First-principles data

At the DFT (r2SCAN) level, W2Mn3Au (P63/mmc) shows a magnetic moment of 0.41 μ_B/atom.
According to DFT-PBEsol, Na2NiPbO4 (P2/m, No. 10) has a magnetic moment of 0.25 μ_B/atom.
According to BEEF-vdW, CoPt5 (P4/mmm, No. 123) has a magnetic moment of 0.58 μ_B/atom.
At the HSE03 level, RbKCu2F6 (I422, No. 97) (at 4 gigapascals) (remark: doubtful) shows a magnetic moment of 0.20 μ_B/atom.